Calculated properties

Calculations on the HO–Si(NH)(O)–CH2–Si–SH dimer on a +0.5% strained surface with Quantum ESPRESSO (PBE, equivalent core) yield an O 1s CLS of 0.42 eV and a right-atom Si 2p core level shift of 0.84 eV.

With VASP (PBE, half hole), we obtain for the H3CO–Si(O)(O)–Si(NH)(O)–NH2 dimer (ε = +1.5%) an O 1s CLS of 0.52 eV and a 2p core-level shift (CLS) of the left silicon atom of 2.97 eV.